Calculated properties

Within r²SCAN+rVV10, the reaction Al(CH3)3(g) → Al(CH3)2* + CH3* (dissociative adsorption) at two neighbouring atoms of a step's edge (bare C and bare C) on otherwise hydrogen-covered (0001) face of 4H-SiC with bilayer steps (2.62 nm² supercell) is found to have a ZPE correction to the adsorption energy of the unreacted adsorbed state of 0.00 eV and a ZPE contribution to the overall reaction energy, from the separated reactants to the product of 0.12 eV.

Within r²SCAN+rVV10, hydroxylated bixbyite In2O3(111), with 3.4 bridging OH per nm², after adsorbing 1.1 HCl per nm² (1.78 nm² cell) (remark: a rebuilt layer, which a real surface needn't reach) is found to have a ⟨q_Bader⟩ before modification, surface O sites taking up 1 added H of -1.25 e, a post-modification mean Bader charge of surface O bound to 1 added H of -1.24 e, a pre-modification average O–In back-bond distance (bonds that remain unbroken) at surface O sites that bind 1 added H of 2.141 Å and a mean bond distance from surface O carrying 1 added H to its back-bonded In neighbours, intact bonds, after modification of 2.333 Å.

gaseous ZrCl3(SMe) (name: trichloro(methanethiolato)zirconium) was studied in B2GP-PLYP-D3(BJ)//ωB97X-D3(BJ) (remark: not checked against measurements), where its vertical ionisation energy (VIE) equals 9.78 eV, its adiabatic ionisation energy equals 9.19 eV, its vertical electron affinity (VEA) equals 0.85 eV, its adiabatic electron affinity (EA_a) equals 1.40 eV and its vertical electron detachment energy of the anion equals 1.83 eV.

the reaction TiI4* + SiI3* → TiI3* + SiI4* on Si-terminated TiSi(210) (axes b < c < a) was studied in rev-vdW-DF2 (remark: this method puts whole depositions too far uphill; an adsorbate has partly split), where its energy of reaction with all species adsorbed separately equals 0.08 eV.

A Zn atom (bonded to 5 O; 2.81 Å from the defect) at interstitial H (charge -1; as a hydroxyl; nearest metals In at 2.6 Å, In at 2.6 Å, Ga at 2.7 Å, Zn at 2.8 Å and In at 3.1 Å) in amorphous oxide with a metal composition of In:Ga:Zn = 3:1:2 was studied in r2SCAN (remark: not checked against measurements; a learned potential made the glass; it may ionize in a larger cell; metals trap two of the electrons, and in HSE06 such forms are almost never as stable as charge +1; without the cell's charged background, about 0.2 eV higher per unit of positive charge; with the core hole its sign may differ), where its initial-state ΔBE(Zn 1s) vs. the Zn mean in the defect-free film equals 0.11 eV and its initial-state Zn 1s core-level shift (CLS) from the same atom's binding energy in the pristine structure equals 0.33 eV.

Within scalar-relativistic ωB97M-V, an isolated pair of neutral Sc and Te atoms (lowest electronic state found, classical scattering by the repulsive part of the potential, by centre-of-mass energy) (remark: not checked against measurements) is found to have an elastic momentum-transfer cross section Qm at 100 eV of 4.87 Å², an elastic momentum-transfer cross section Qm at 300 eV of 2.91 Å², an elastic momentum-transfer cross section Qm at 1000 eV of 1.46 Å² and an elastic momentum-transfer cross section Qm at 3000 eV of 0.737 Å².

Within ωB97X-D3(BJ), gaseous ReO2F⁻ (doublet, anion of: fluorodioxorhenium) is found to have a Re–O interatomic distance (central atom to ligand) of 1.715 Å, a distance between the rhenium and fluorine atoms of 1.925 Å, an angle F-Re-O of 118 deg and a θ_O-Re-O of 124 deg.

Within r²SCAN ΔSCF, an In atom (neighbours O at 2.10, 2.15, 2.25, 2.28 and 2.29 Å; H at 2.09 Å; nearest metal Zn at 3.14 Å; 2.09 Å from the defect) at an O vacancy holding two H (charge 0; as two H on metals; the missing O was bonded to 3 In and 1 Ga; nearest metals In at 2.2 Å, In at 2.2 Å, In at 2.2 Å, Ga at 2.3 Å and In at 3.1 Å) in amorphous In-Ga-Zn oxide (In:Ga:Zn = 4:1:1) (remark: not checked against measurements; a learned potential made the glass) is found to have an In 3d BE shift vs. mean In BE of the defect-free film of 0.20 eV.

Within transition-state theory on ωB97M-V//r²SCAN+rVV10, the reaction O-H* + Hf(OiPr)4 → O-Hf(OiPr)3* + iPrOH (Hf(OiPr)4 = tetraisopropoxohafnium) at a full inhibitor layer of (dimethylamino)trimethylsilane (bound by SiMe3(NMe2) + H* → SiC3H9* + C2H7N; 2.8 per nm²), less one molecule per cell, on amorphous SiO2 with 4.1 OH per nm² (1.45 nm² cell, gas at 10 Pa) (remark: not checked against measurements; crowded by its periodic images; from a constrained structure, not a true saddle; one patch of a glass that a learned potential made; the slab has a lower form; with estimated vibrations) is found to have an activation energy for reaction out of the adsorbed state from the Arrhenius equation at 250 °C of 0.05 eV and a decadic logarithm of the rate coefficient in s⁻¹ for reaction out of the adsorbed state at 250 °C of 10.3.

Within ωB97X-D3(BJ), gaseous GaCl2(NSi2H6)⁺ (doublet, cation of: dichloro(disilylamido)gallium) is found to have a Ga–Cl interatomic distance (central atom to ligand) of 2.076 Å, a distance between the gallium and nitrogen atoms of 1.943 Å, a θ_Cl-Ga-Cl of 135 deg and an angle Cl-Ga-N of 112 deg.

Within transition-state theory on rev-vdW-DF2//r²SCAN+rVV10, the reaction [C4H9S]* + TaCl5 → Cl* + [C4H9S]TaCl4 at a full inhibitor layer of butanethiol (bound by BuSH → C4H9S* + ½ H2; 5.9 per nm²) on bare Mo(110) (1.54 nm² cell, gas at 10 Pa) (remark: not checked against measurements; an inhibitor lifts off the surface, over an unknown barrier; from a constrained structure, not a true saddle; includes a rearrangement of the surface; the separated products may be too high; the top may be a constrained point on the way into the layer; with estimated vibrations) is found to have a log10(net TOF / s⁻¹) at 250 °C, without competing reactions of -15.8, a log10(net TOF / s⁻¹) at 400 °C, without competing reactions of -12.3 and a log10(net TOF / s⁻¹) at 550 °C, without competing reactions of -10.1.

Al(C2H5)F2 on the Al-terminated (110) surface of Al3Ta was studied in rev-vdW-DF2 (remark: this method missed its lab check on binding energies), where its Gibbs free energy change on adsorption (harmonic) at 200 °C and 10 Pa equals -0.77 eV, its Gibbs free energy change on adsorption (harmonic) at 300 °C and 10 Pa equals -0.49 eV and its Gibbs free energy change on adsorption (harmonic) at 400 °C and 10 Pa equals -0.21 eV.

The etch step (*NH)2(*O)Si(OH) + HF(g) + NH3(g) → (*NH)2(*O)SiF + H2O(g) + NH3(g) (HF replacing OH, with NH3 as the proton's relay) on amorphous Si2N2O with 1.7 NH2, 3.4 OH and 3.4 NH per nm² (at the Si that starts bonded to O at 1.62, O at 1.66, N at 1.70 and N at 1.73 Å, whose 1.62 Å bond breaks, 1.18 nm² cell) was studied in HSE06-D3(BJ)//r²SCAN+rVV10 (remark: one patch of a glass that a learned potential made; one site of one small amorphous model; the surface is metastable, as it has a lower form), where its calculated electronic gap of the starting thin slab model, counting surface states equals 5.19 eV, its highest occupied level of the slab relative to the vacuum level before reaction equals -6.25 eV and its vacuum-aligned LUMO level of the starting slab equals -1.06 eV.

Pca2₁ HfO2 with 3.12% Mg on cation sites, compensated by vacancies on 1.56% of O sites ((111) film, εxx = εyy = 0%, single SQS cell (Hf31MgO63)) was studied in r²SCAN+rVV10, where its CN_eff(Mg) equals 5.6, its mean Mg bond length equals 2.105 Å, its CN_eff(Hf) equals 6.7, its mean Hf bond length equals 2.128 Å, its CN_eff(O) equals 3.4 and its mean O bond length equals 2.127 Å.

Within r²SCAN+rVV10, the reaction Si-CH3 + H2S → Si-SH + CH4 of one molecule with one Si-CH3 bond in organosilicate glass (SiCOH) with two methyl groups to three Si (modelled as Si27C18O45H54) (at one 1.84 Å bond picked for a low transition state, with the attacked Si bonded to 3 O and 1 C, and the leaving C to 3 H and 1 Si at angles of 109°, 112° and 112° to the bond, at the transition state) (remark: the glass is a bond-switching model) is found to have an imaginary vibrational frequency with the remaining glass atoms frozen of 528 cm^-1, a Si(attacked)–C(leaving) distance of 2.19 Å, a r(Si_attacked–S_molecule) of 2.70 Å, a d(S_molecule–H_transferred) of 1.87 Å and an internuclear distance r from the migrating H to the leaving-group C of 1.26 Å.

Within harmonic transition-state theory on optB88-vdW//rev-vdW-DF2, H loss from adsorbed CH3CH(CH3)CH3 to give CH3C(CH3)CH3* and H* on β-Mo2N(001) with Mo/N termination (remark: the same calculation in rev-vdW-DF2 missed its lab check on barriers) is found to have a log10(kf/s⁻¹) at 200 °C of 3.6, a log10(kf/s⁻¹) at 300 °C of 5.1, a log10(kf/s⁻¹) at 400 °C of 6.1, a lg(k_rev/s⁻¹) at 300 °C, site-normalised, unit coverages of 5.0 and a log10 of the reaction probability per incident gas molecule at 300 °C of -5.1.

Within r2SCAN, an In atom (bonded to 5 O; 2.63 Å from the defect) at interstitial H (charge -1; as H on metal; nearest metals Zn at 1.6 Å, Zn at 1.7 Å, In at 2.6 Å, Ga at 2.9 Å and Zn at 3.2 Å) in amorphous oxide with a metal composition of In:Ga:Zn = 2:1:1 (remark: such values missed their lab check, which had only other elements; a learned potential made the glass; usually not the lowest form at this charge; includes a lasting rearrangement of the glass) is found to have a ¹¹⁵In quadrupole coupling C_Q (eQV_zz/h) of 336 MHz and a quadrupole asymmetry parameter η of 0.46.

Within RPBE//rev-vdW-DF2, the bond scission of adsorbed Si3H8 that gives SiH3SiH2* and SiH3* on the Si-terminated (111) surface of CoSi2 (remark: not checked against measurements; an adsorbed state has a lower form, perhaps behind a barrier; a bond is so stretched that an adsorbate may be little more than its pieces) is found to have an energy of reaction with all species adsorbed separately of -1.48 eV.

aqueous Si–N bond cleavage by HF and H3O⁺ at a SiH-NH corner site of the Si4(NH)6 cage model of silicon nitride (other corners H-terminated) (3 extra explicit H2O, [preassociated etchant] = 1 M, associative mechanism) was studied in LC-ωPBE-D3(BJ)/SMD//B3LYP-D4 (remark: this method missed its lab check; in ωB97M-V/SMD the path only runs downhill; the change with temperature is unreliable; ωB97M-V's Si-N barriers are far below those from measured etch rates), where its per-bond log10 TST rate (rate in s⁻¹) for 1 M preassociated etchant at T = 80 °C equals 12.6.

The B-N pair (interstitial B and interstitial N) in Cu (space group Fm-3m) (108-site supercell, 1.37 Å apart, sharing 3 host neighbours, B beside 6 Cu, N beside 4 Cu) was studied in r2SCAN, where its excess relaxation volume of the pair over the two separated defects combined equals 3.1 Å³, its maximum host-atom displacement equals 0.42 Å, its Bader charge on B equals 0.67 e, its shortest B-Cu interatomic distance equals 2.00 Å, its Bader charge on N equals -1.66 e and its shortest N-Cu interatomic distance equals 1.82 Å.

The point defect F_i in gold (Au) (space group Fm-3m) was studied in r²SCAN + defect scattering theory, where its residual resistivity per atomic percent in the dilute limit equals 3.90 μΩ cm per at.%.

Within r²SCAN+rVV10, SiMe3(OH) adsorbed on Ru(0001), with a full layer of H in fcc hollows (coverage 0.99 per nm², intact) is found to have a shortest nonbonded O···Ru distance between adsorbate O and surface Ru of 3.20 Å.

Within RPBE + dilute-defect thermodynamics with r²SCAN vibrations, the point defect Vac_Al in titanium trialuminide (Al3Ti) (space group I4/mmm) (D0_22 phase, 2-fold Wyckoff position with site symmetry 4/mmm) (remark: the same calculation in r2SCAN missed its lab check on diffusion in compounds) is found to have a log₁₀ of the thermal-equilibrium defect concentration per lattice site at 400 °C at exact stoichiometry of -15.3, a log10 ceq (per lattice site) at 400 °C, Al-rich by 0.2 at.% of -16.9 and a log10 ceq (per lattice site) at 400 °C, Ti-rich by 0.2 at.% of -13.8.

Within PBEsol + Boltzmann transport with a constant relaxation time, C40 tantalum disilicide (r2SCAN lattice parameters and atomic positions) (remark: the same calculation in r2SCAN missed its lab check on Hall coefficients for a constant mean free path; the mean Hall coefficient's sign depends on the scattering that is assumed) is found to have an ordinary Hall coefficient R0 at 295 K in a weak field parallel to a (negative for electron-like carriers) of -1.83 ×10⁻¹⁰ m³/C, an ordinary weak-field Hall coefficient at 295 K with the field along the c axis (negative for electron-like carriers) of 3.77 ×10⁻¹⁰ m³/C and an orientationally averaged weak-field ordinary Hall coefficient at 295 K of 0.040 ×10⁻¹⁰ m³/C.